Relaxed structures from a DFT study of Mg on Al's site next to Y on Al's site in AlN (P63mc)

They can include metastable forms, forms that only their symmetry keeps from distorting, and reference structures, such as a clean host or a free molecule. Many lattices were held, and may come from another functional. Learned potentials proposed many of the starting structures, and made any amorphous part.

A supercell with the defect (78 Al, 1 Mg, 80 N and 1 Y atoms, net moment 1 μB), relaxed in HSE06:
160
Lattice="-12.4285 0 0 6.2142 -5.3817 9.9579 -1.5536 13.4542 0" pbc="T T T"
Al -3.117 1.806 0.001
Al -7.756 4.497 0.001
Al -4.673 4.481 0.002
Al -1.565 4.492 0.004
Al -9.317 7.159 0.005
Al -6.218 7.178 0.008
Al -3.129 7.151 0.007
Al -6.227 12.557 -0.001
N -1.766 -0.778 1.822
N -1.561 9.609 1.818
N -7.713 -0.887 1.89
N -4.697 -0.889 1.898
N -10.51 -0.686 1.877
N -6.215 1.803 1.899
N -3.142 1.837 1.898
N -0.007 1.785 1.906
N -9.274 1.851 1.895
N -10.871 4.467 1.905
N -7.755 4.506 1.906
N -4.68 4.486 1.906
N -1.562 4.477 1.902
N -3.139 7.119 1.906
N 0.02 7.115 1.898
N -9.321 7.162 1.909
N -6.22 7.181 1.909
N -10.887 9.859 1.908
N -7.774 9.86 1.908
N -4.662 9.867 1.902
Y -1.477 11.696 2.296
Al -7.753 0.904 2.485
Al -4.67 0.904 2.485
Al -10.821 1.049 2.523
Al -1.611 0.95 2.489
Al -9.297 3.625 2.497
Al -6.22 3.588 2.495
Al -3.126 3.609 2.492
Al -0.011 3.595 2.489
Al -10.864 6.252 2.497
Al -7.761 6.288 2.506
Al -4.688 6.263 2.506
Al -1.56 6.264 2.486
Al -9.321 8.95 2.493
Al -3.135 8.9 2.485
Al 0.013 8.886 2.487
Al -6.217 8.966 2.499
Al -10.727 11.627 2.527
Al -7.752 11.652 2.496
Al -4.72 11.672 2.488
N -9.313 -1.801 4.405
N -6.215 -1.794 4.391
N -3.11 -1.79 4.386
N -7.771 0.892 4.387
N -4.664 0.896 4.388
N -1.561 0.901 4.389
N 1.552 0.909 4.402
N -9.318 3.592 4.398
N -6.223 3.584 4.396
N -3.112 3.589 4.389
N -0.006 3.586 4.387
N -7.766 6.282 4.41
N -4.676 6.278 4.41
N -1.557 6.274 4.384
N 1.555 6.273 4.397
N -9.327 8.963 4.392
N -6.216 8.965 4.404
N -3.107 8.966 4.382
N -0.004 8.961 4.385
N 0.011 -1.788 4.517
Al -7.758 -0.894 4.996
Al -4.662 -0.897 4.984
Al -1.562 -0.891 5.007
Al 1.569 -0.887 5.028
Al -9.311 1.799 4.99
Al -6.216 1.789 4.979
Al -3.115 1.796 4.983
Al -0.013 1.797 4.989
Al -7.767 4.488 4.997
Al -4.666 4.478 4.979
Al -1.56 4.483 4.98
Al 1.548 4.479 4.979
Al -9.323 7.17 4.994
Al -6.221 7.176 5.024
Al -3.108 7.172 4.975
Al -0.006 7.167 4.978
Al -7.773 9.867 4.976
Al -4.655 9.869 4.973
Al -1.556 9.853 5.007
Al 1.546 9.854 4.987
N -6.228 -3.576 6.861
N -3.093 -3.577 6.863
N 0 -3.602 6.9
N 3.097 -3.587 6.88
N -7.771 -0.896 6.887
N -4.663 -0.901 6.881
N -1.562 -0.887 6.897
N 1.565 -0.889 6.908
N -6.218 1.781 6.875
N -3.11 1.789 6.88
N -0.004 1.792 6.883
N 3.104 1.784 6.877
N -7.774 4.477 6.899
N -4.659 4.464 6.863
N -1.559 4.48 6.879
N 1.543 4.476 6.871
N -9.329 7.174 6.896
N -6.223 7.173 6.949
N -3.098 7.178 6.862
N -0.006 7.175 6.869
Al -6.217 -1.79 7.476
Al -3.106 -1.789 7.477
Al -0.003 -1.796 7.457
Al 3.109 -1.794 7.482
Al -7.771 0.896 7.476
Al -4.661 0.892 7.471
Al -1.558 0.9 7.481
Al 1.549 0.9 7.483
Al -6.207 3.575 7.458
Al -3.108 3.58 7.475
Al -0.008 3.585 7.474
Al 3.089 3.574 7.46
Al -7.797 6.262 7.527
Al -4.627 6.253 7.462
Al -1.555 6.276 7.467
Al 1.534 6.27 7.455
Al -6.214 9.016 7.462
Al -3.112 8.964 7.472
Al -0.002 8.962 7.477
Al 3.104 8.981 7.458
N 4.652 -4.457 9.349
N -4.657 -4.305 9.317
N 3.06 3.541 9.345
N -6.198 3.562 9.348
N -4.516 6.19 9.316
N 1.504 6.264 9.341
N -1.556 -4.487 9.373
N 1.553 -4.485 9.375
N -6.232 -1.763 9.375
N -3.089 -1.758 9.371
N -0.002 -1.797 9.365
N 3.099 -1.786 9.375
N -4.657 0.889 9.368
N -1.547 0.901 9.375
N 1.537 0.888 9.374
N 4.65 0.901 9.374
N -3.094 3.555 9.376
N -0.008 3.582 9.372
N 4.54 6.205 9.449
N -1.533 6.27 9.361
Mg -6.161 7.211 9.742
Al -6.217 -3.562 9.944
Al -3.099 -3.55 9.943
Al 4.632 4.386 9.901
Al -4.644 4.467 9.942
Al 1.542 4.48 9.95
Al -3.083 7.161 9.939
Al 3.017 7.2 9.902
Al -0.004 -3.587 9.954
Al -4.659 -0.901 9.957
Al -6.21 1.775 9.955
Al -1.557 4.481 9.955
